Simulation summary

According to optB88-vdW//rev-vdW-DF2, H2O2* → OOH* + H* on Mo(110) precovered with 10.7 O/nm² (1.12 nm² of surface per periodic cell) (remark: the same calculation in rev-vdW-DF2 missed its lab check on clean surfaces' barriers; the layer rearranges into a lower form than its reference; a bond is so stretched that an adsorbate may be little more than its pieces; a pose with a barely broken bond is lower; includes a transfer of charge that depends on the cell, and is probably overstated; an adsorbed state may be short-lived; the layer has a lower arrangement that the search missed; only an estimate, as no saddle converged) has a reverse activation barrier from the separately adsorbed products of 2.09 eV.
At the optB88-vdW//rev-vdW-DF2 level, SiHCl3* dissociation into SiHCl2* and Cl* on Si-terminated CoSi2(111) with 5.4 preadsorbed Co atoms per nm² (1.12 nm² of surface per periodic cell) (remark: the same calculation in rev-vdW-DF2 missed its lab check on clean surfaces' barriers; the program warned about an electronic state; DFT didn't follow the whole path) shows a reverse activation barrier from the separately adsorbed products of 1.65 eV and an apparent activation barrier, referenced to the gas-phase reactant of -0.74 eV.